Simulation summary

r²SCAN predicts that D1a Ni4W has a density of 12.24 g/cm³, a mean distance to the nearest neighbour of 2.509 Å, a lattice constant a of 5.684 Å, a lattice constant c of 3.515 Å and a mean distance from the Ni site to its 14 nearest neighbours of 2.664 Å. As measured, Ni4W (I4/m) has a = 5.74, c = 3.56 Å (D1a). r²SCAN gives Ti3Mg5 in Pmmm a magnetic moment of 0.44 μB/atom. r2SCAN+rVV10 gives Ni4CdSb in C2/m a calculated band gap of 0.00 eV. r²SCAN gives Sr2Bi2O7 in Imma (under biaxial strain of -0.5% in the (010) plane) a lowest optical phonon at the zone centre (negative if imaginary) of 55.32 cm⁻¹. rVV10 predicts that ZnAlCl4 in P-1 has a volume of 25.7 Å³/atom. HSE gives half-Heusler TiIrAs (at 2 gigapascals) a lattice constant a of 5.857 Å, a density of 10.41 g/cm³, a mean distance to the nearest neighbour of 2.536 Å, a shortest distance from Ir to its first shell of neighbours of 2.536 Å, a longest distance from Ir to its first shell of neighbours of 2.536 Å and a change in volume of -1.001 %. HSE06+D3(BJ) predicts that C2F6O3 in P-1 (at 1.5 gigapascals) has a calculated smallest direct gap of 7.858 eV. GGA-PBEsol gives ordered AlP0.5Sb0.5 in R3m (at 1 gigapascals) a calculated band gap of 0.26 eV. GGA-PBEsol gives In3P2As in I-4m2 a lowest optical phonon at the zone centre (negative if imaginary) of 52.67 cm⁻¹. Stillinger-Weber (force field) predicts that ordered CdS0.625Te0.375 in P3m1 (remark: without LO-TO splitting) has a highest zone-center phonon of 364 cm-1. r2SCAN0 predicts that ordered GeSe0.5Te0.5 in R3m ([1-100] axis strained uniaxially by +3%) has a calculated smallest direct gap of 1.982 eV. SevenNet-l3i5 (machine-learned potential) gives Cu5Pd in R32 (remark: without LO-TO splitting) a highest zone-center phonon of 248 cm-1. LDA gives CaHgBr2 in R-3m an elastic constant C44 of -1.21 GPa. r2SCAN+D3(BJ) predicts that Ti2PtS4Se2 in C2/m (remark: doubtful) has an electron effective mass of 0.88 m_e. GGA-PBEsol gives CuAl3P2Te2 in P-4m2 a volume of 23.4 Å³/atom. LDA predicts that Pb2SnSTeSe in Imm2 (remark: without LO-TO splitting) has a highest zone-center phonon of 175 cm-1.